Formula & System & Functional & Remark & log10(reaction probability per collision from the gas) at 300 °C, site blocking by the layer ignored \\
\hline
the reaction CH3OH* → CH3* + OH* on Mo(321) precovered with 1.8 acac per nm² & 1.67 nm² cell, acac: acetylacetonate & harmonic transition-state theory on RPBE//rev-vdW-DF2 & the layer has a lower arrangement that the search missed; the program warned about an electronic state; any barrier to entering the layer is left out & -6.1 \\
hydrogen loss from adsorbed CH₃CH₂OH (CH₃CH₂OH* → CH₂CH₂OH* + H*) on the Ru(0001) slab carrying 1.9 preadsorbed C5H4Me groups per nm² & 1.59 nm² cell & harmonic transition-state theory on r2SCAN+rVV10//rev-vdW-DF2 & the same calculation in rev-vdW-DF2 missed its lab check on clean surfaces' barriers; any barrier to entering the layer is left out & -4.0 \\
reaction Ir(MeCp)(cod)* → Ir(cyclo[CCH2CH2CHCHCH2CH2CH])(MeCp)* + H* on Ir(111) precovered with 5.6 CO per nm² & 1.61 nm² cell, cod: 1,5-cyclooctadiene & harmonic transition-state theory on r2SCAN+rVV10//rev-vdW-DF2 & the same calculation in rev-vdW-DF2 missed its lab check on clean surfaces' barriers; any barrier to entering the layer is left out; may be too fast, as any rise to the separated fragments isn't counted & 0.0 \\
the reaction Rh(EtCp)(cod)* → Rh(cyclo[CH2CH2CHCHCH2CHCHCH])(EtCp)* + H* on Rh(211) precovered with 11.2 H per nm² & 1.78 nm² cell, cod: 1,5-cyclooctadiene & harmonic transition-state theory on RPBE//rev-vdW-DF2 & the barrier may be too high, as the path starts above the reactants' lowest state; may be too fast, as any rise to the separated fragments isn't counted & -26.8 \\